Computed values

Task: estimate the GFN1-xTB (tight binding) result for monoclinic TaW3S2Se6 [Pm, monoclinic] (-0.75% uniaxial strain along [001]).
Answer: cell volume per atom 17.9 Å3/atom

Task: estimate the PBE+D3(BJ) result for SnGeSe4 [P-3m1].
Answer: cell volume per atom 23.7 Å3/atom